{"formula": "Ag4Al3", "sg": "Immm, no. 71", "case": "biaxial ε∥ = -2%, (001) plane", "xc": "DFT (r2SCAN)", "theoretical band gap [eV]": 0.00}